Calculated properties

According to r²SCAN shifted to the HSE06 gap, CaB2S4 (space group #9) has an energy at which direct absorption first reaches 1 per micrometre of 3.84 eV, a theoretical absorption threshold measured from the band-gap energy of 0.29 eV, an energy at which direct absorption first reaches 10 per micrometre of 4.18 eV, a direct contribution to the absorption coefficient at 589 nm of 0.00 per μm and an ideal solar cell efficiency η (thickness L = 0.5 μm, direct absorption) of 0.2 %.
At the r²SCAN+rVV10 shifted to the HSE06 gap level, NpCs2Cl4F2 (space group #12) shows an energy at which direct absorption first reaches 1 per micrometre of 4.03 eV, a theoretical absorption threshold measured from the band-gap energy of 0.09 eV, an energy at which direct absorption first reaches 10 per micrometre of 6.41 eV, a direct contribution to the absorption coefficient at 589 nm of 0.00 per μm and an ideal solar cell efficiency η (thickness L = 0.5 μm, direct absorption) of 0.0 %.
At the r²SCAN+U shifted to the HSE06 gap level, SnCoKO4 (space group #10) shows an energy at which direct absorption first reaches 1 per micrometre of 4.59 eV, a theoretical absorption threshold measured from the band-gap energy of 0.36 eV, an energy at which direct absorption first reaches 10 per micrometre of 4.72 eV, a direct contribution to the absorption coefficient at 589 nm of 0.00 per μm and an ideal solar cell efficiency η (thickness L = 0.5 μm, direct absorption) of 0.0 %.
According to r²SCAN shifted to the HSE06 gap, Ba2CdUO6 (space group C2/m) has an energy at which direct absorption first reaches 1 per micrometre of 4.57 eV, a theoretical absorption threshold measured from the band-gap energy of 0.93 eV, an energy at which direct absorption first reaches 10 per micrometre of 5.18 eV, a direct contribution to the absorption coefficient at 589 nm of 0.00 per μm and an ideal solar cell efficiency η (thickness L = 0.5 μm, direct absorption) of 0.1 %.
According to r²SCAN shifted to the HSE06 gap, PaGaTl2F8 (space group #119) has an energy at which direct absorption first reaches 1 per micrometre of 4.40 eV, a theoretical absorption threshold measured from the band-gap energy of 0.06 eV, an energy at which direct absorption first reaches 10 per micrometre of 4.46 eV, a direct contribution to the absorption coefficient at 589 nm of 0.00 per μm and an ideal solar cell efficiency η (thickness L = 0.5 μm, direct absorption) of 0.0 %.
According to r²SCAN shifted to the HSE06 gap, Gd4O7BCl (space group #14) has an energy at which direct absorption first reaches 1 per micrometre of 6.40 eV, a theoretical absorption threshold measured from the band-gap energy of 0.26 eV, an energy at which direct absorption first reaches 10 per micrometre of 6.70 eV, a direct contribution to the absorption coefficient at 589 nm of 0.00 per μm and an ideal solar cell efficiency η (thickness L = 0.5 μm, direct absorption) of 0.0 %.
According to r²SCAN+rVV10 shifted to the HSE06 gap, (C2H5N4)(NO3) (space group #9) has an energy at which direct absorption first reaches 1 per micrometre of 5.67 eV, a theoretical absorption threshold measured from the band-gap energy of 0.22 eV, an energy at which direct absorption first reaches 10 per micrometre of 6.21 eV, a direct contribution to the absorption coefficient at 589 nm of 0.00 per μm and an ideal solar cell efficiency η (thickness L = 0.5 μm, direct absorption) of 0.0 %.
According to r²SCAN+rVV10 shifted to the HSE06 gap, C14H11NO (space group #4) has an energy at which direct absorption first reaches 1 per micrometre of 3.67 eV, a theoretical absorption threshold measured from the band-gap energy of 0.03 eV, an energy at which direct absorption first reaches 10 per micrometre of 3.96 eV, a direct contribution to the absorption coefficient at 589 nm of 0.00 per μm and an ideal solar cell efficiency η (thickness L = 0.5 μm, direct absorption) of 0.6 %.